Simulation summary

Within r²SCAN, tetragonal Mn$_{12}$Ge$_{4}$N$_{3}$ (P4/m) is found to have a minimum Mn–N interatomic distance of 2.00 angstrom and a minimum Mn–Ge interatomic distance of 2.65 angstrom.
Pt3Cu (R-3m) was studied in r²SCAN, where its R at λ = 450 nm equals 66 %, its R at λ = 550 nm equals 72 %, its R at λ = 633 nm equals 73 % and its R at λ = 650 nm equals 74 %.
Within r²SCAN, monoclinic GaCuPt$_{3}$ (C2/c) is found to have a ħω_p (intraband, unscreened) of 5.35 eV, a minimum unscreened plasma energy over polarizations of 4.48 eV, a Q$_{LSP}$ (−ε′/ε″) at 633 nm of 0.45, a solar absorptance α$_{s}$ (opaque) of 35 %, a T$_{lum}$ (film thickness 10 nm) of 28 % and a spectral width of the hyperbolic regime of 0.00 eV.
Within r²SCAN, monoclinic Zr$_{5}$ScN$_{6}$ (C2/m) is found to have an elastic stiffness constant C$_{11}$ of 462 GPa, an elastic stiffness constant C$_{12}$ of 144 GPa, an elastic stiffness constant C$_{13}$ of 157 GPa, an elastic stiffness constant C$_{22}$ of 462 GPa, an elastic stiffness constant C$_{23}$ of 168 GPa and an elastic stiffness constant C$_{33}$ of 440 GPa.
Within r2SCAN+U+rVV10, rhombohedral PaMnBr$_{6}$ (R-3) is found to have a minimum Mn–Br interatomic distance of 2.69 angstrom and a minimum Pa–Br interatomic distance of 2.81 angstrom.
Within r2SCAN+rVV10, monoclinic C$_{14}$H$_{14}$N$_{4}$O$_{4}$Zn (Cc) is found to have a per-atom electron population of the occupied Zn(3d) states of 9.9, a mean energy of the filled zinc 3d states measured from the valence band edge of -4.69 eV, a per-atom electron population of the occupied C(2p) states of 2.7, a mean energy of the filled carbon 2p states measured from the valence band edge of -5.27 eV, a per-atom electron population of the occupied O(2p) states of 4.8 and a mean energy of the filled oxygen 2p states measured from the valence band edge of -3.28 eV.
Within r2SCAN+rVV10, monoclinic C$_{6}$H$_{8}$BrNO (P2$_{1}$/c) is found to have an energy offset between the first and second valence bands of 0.00 eV.
tetragonal Mn$_{3}$V$_{2}$Ti (P4/mmm) was studied in r²SCAN, where its V/N equals 13.3 A^3/atom.
monoclinic NiMgLa$_{2}$O$_{6}$ (C2/m) was studied in r2SCAN + SOC, where its spin splitting of the valence band equals 0.00 meV, its α (VB spin splitting) equals 0.00 eV Å, its spin-orbit-induced spin splitting in the conduction band equals 0.00 meV and its spin-splitting parameter α of the conduction band equals 0.00 eV Å.
monoclinic Ca$_{2}$P$_{2}$S$_{6}$ (P2$_{1}$/c) was studied in r²SCAN, where its main component V$_{zz}$ of the EFG tensor at Ca equals -1.20 ×10²¹ V/m², its calcium electric field gradient (EFG) asymmetry parameter equals 0.50, its modulus of the calcium nuclear quadrupole coupling e²Qq/h equals 1.18 MHz, its highest Ca NQR frequency equals 0.247 MHz, its main component V$_{zz}$ of the EFG tensor at P equals 0.71 ×10²¹ V/m² and its phosphorus electric field gradient (EFG) asymmetry parameter equals 0.87.
monoclinic Ga$_{4}$Mg$_{2}$Sc$_{3}$ (C2/m) was studied in r²SCAN, where its wavelength at the reflectance minimum equals 480 nm and its reflectivity at the dip equals 46 %.
Within r2SCAN+rVV10, triclinic C$_{18}$H$_{12}$O$_{14}$Y$_{2}$ (P-1) is found to have a per-atom electron population of the occupied O(2p) states of 4.7 and a mean energy of the filled oxygen 2p states measured from the valence band edge of -3.31 eV.
Within r²SCAN, orthorhombic Pt$_{5}$Co$_{2}$Fe (Pbam) is found to have an on-site magnetic moment m_Fe of 3.39 μB and an on-site magnetic moment m_Co of 2.20 μB.
Within r²SCAN, monoclinic VAg$_{2}$O$_{3}$F (P2$_{1}$/c) is found to have a minimum V–O interatomic distance of 1.67 angstrom, a minimum V–F interatomic distance of 2.02 angstrom and a minimum Ag–O interatomic distance of 2.19 angstrom.
Within r2SCAN+rVV10, monoclinic C$_{16}$H$_{18}$ (C2/c) is found to have a density of states effective mass for electrons of 3.5 m_0, an effective density of states at the conduction band edge at 300 K of 1.6e+20 per cm³, a spacing of the two lowest CBs of 0.00 eV, a m$_{h}$ of 3.1 m_0, a hole density-of-states effective mass of 3.5 m_0 and an effective density of states at the valence band edge at 300 K of 1.7e+20 per cm³.
Within r²SCAN, monoclinic Rh$_{2}$CoK$_{3}$Se$_{6}$ (C2/m) is found to have a m$_{e}$*[100] of 0.36 m_0, an electron mass parallel to the b-axis of 0.37 m_0 and an electron effective mass perpendicular to the ab plane of 0.72 m_0.